DFT results

rutile (titanium(IV) oxide), zinc-on-titanium substitution, charge -1, spin 1/2, about Cs symmetry, nucleus: Ti with 6 O at 1.85 to 2.09 Å, 2.09 Å from the atom with the most spin
functional: DD-PBE0 on HSE06 geometries
remark: this charge is never the stable one
isotropic ⁴⁷Ti hyperfine coupling a: 2.78 MHz
axial ⁴⁷Ti hyperfine coupling b (A∥ = a + 2b): -0.21 MHz
quadrupole coupling eQVzz/h of ⁴⁷Ti: -10.9 MHz
net spin on the atom (in its Voronoi cell): -0.025 electrons